Task: estimate the harmonic transition-state theory on rev-vdW-DF2 result for CH₃OH* dissociation to CH₂OH* + H* on F/Mo(110) with 7.1 F atoms/nm² (supercell area of 1.12 nm²) (remark: this method missed its lab check on clean surfaces' barriers; the layer rearranges into a higher form than its reference, and a lower one may exist; the barrier may be too high, as the path starts above the reactants' lowest state).
Answer: log10(k_rev/s⁻¹) at 300 °C, per site at unit coverages 5.7